Task: estimate the PET-OMAD-S (machine-learned potential) result for B2 ruthenium aluminide.
Answer: formation energy per atom -0.6 eV/atom
Measurements on it find a formation enthalpy of -120 kJ/mol.

Q: What does PET-OMAD-S (machine-learned potential) give for calcium nitride hydride (space group R3̄m, rhombohedral)?
A: The formation energy per atom is -0.9 eV/atom.

Task: estimate the PW91 result for MgCd₂Se₃ (space group P3m1, trigonal).
Answer: formation energy per atom -0.8 eV/atom

Task: estimate the SevenNet-l3i5 (machine-learned potential) result for VNb₂CN₂ (space group P6̄m2, hexagonal).
Answer: formation energy per atom -0.6 eV/atom

Q: What does DFT-PBEsol give for chalcopyrite CuTlSe₂?
A: The formation energy per atom is -0.2 eV/atom.
Experimentally, it has a formation enthalpy of -97.91 kJ/mol (298 K, EMF).

Q: What does DFT (LDA) give for KLaTe₂ (space group R3̄m, rhombohedral)?
A: The formation energy per atom is -1.5 eV/atom.

Task: estimate the rSCAN result for Ga₂AlP₂N (space group Cm, monoclinic) (remark: doubtful: it includes the strain energy of another functional's geometry).
Answer: formation energy per atom -0.6 eV/atom

Q: What does DFT-PBEsol give for L12 AuAg₃?
A: The formation energy per atom is 0.0 eV/atom.